Simulation summary

Q: What does GGA-PBEsol give for Pd2Te (P63/mmc)?
A: The cell volume per atom is 18.9 Å³/atom.